DFT results

AlEt3 adsorbed on hydroxylated monoclinic HfO2(-111), with 2.3 terminal OH, 2.3 bridging OH and 2.3 H2O per nm², undissociated, 0.76 molecules/nm² by RPBE-D3//r²SCAN+rVV10 (remark: not checked against measurements; counts from the monomer, though the vapour can be largely dimers; a bond of the surface opens) → adsorption energy (negative if bound) -1.54 eV
3C-silicon carbide (space group F4̄3m, cubic), Ca atom occupying a Si lattice site by DD-RSH-CAM (remark: a charge may not be stable) → transition level above valence band (+2/+1) 0.31 eV, transition level below conduction band (+2/+1) 2.13 eV, transition level above valence band (+1/0) 0.92 eV, transition level below conduction band (+1/0) 1.52 eV, transition level above valence band (0/-1) 1.43 eV, transition level below conduction band (0/-1) 1.01 eV
an adlayer of C2H5 on Cu(111), 0.9 nm² cell by rev-vdW-DF2 → work function (1.1 per nm²) 4.61 eV, mean Bader charge per adsorbate (1.1 per nm²) -0.25 e, work function (2.2 per nm²) 4.35 eV, mean Bader charge per adsorbate (2.2 per nm²) -0.26 e, work function (3.3 per nm²) 4.14 eV, mean Bader charge per adsorbate (3.3 per nm²) -0.27 e
zinc-blende SiGe, Rh atom occupying a Si lattice site, ordered alloy, total magnetic moment 0 μB for q = +1 and 1 μB for q = 0 by DD-r²SCAN (remark: the same atoms are lower as another defect; such values missed their lab check) → vertical emission energy if radiative (electron capture at charge +1) 0.49 eV, vertical photoionization energy (electron release from charge 0) 0.75 eV, vertical emission energy if radiative (hole capture at charge 0) 0.34 eV, vertical photoionization energy (hole release from charge +1) 0.61 eV